First-principles data

crystal	functional	remark	total Fermi surface area, summed over both spins [Å⁻²]	⟨vF⟩ [×10⁵ m/s]	electronic density of states at the Fermi energy, N(EF) [states/(eV atom)]
D019 MoRh₃	r2SCAN + spin-orbit coupling	not checked against measurements	33.5	4.31	0.830